Simulation summary

PbSe, sheet, on the lattice of SnSe; DFT-r2SCAN (remark: doubtful: it relaxed to a cell whose proportions differ from the given one's by over 8%); electron affinity 3.38 eV
WMoO6, sheet, -1.2% uniaxial strain along a shortest lattice vector; DFT-PBE (remark: doubtful); electron affinity 6.81 eV